Computed values

compound & case & method & remark & solution energy (from the free gas, negative if bound) [eV] & zero-point correction to the solution energy [eV] \\
\hline
a-HfO2 & one H2 molecule, lowest-energy site in one cell, centered 1.44 Å from the nearest atom of the pristine glass, shortest contact H–O 1.88 Å & r2SCAN+rVV10 & not checked against measurements; a learned potential made the glass; bonds of the glass change; for the intact gas, which may also react with the glass & 0.58 & 0.19 \\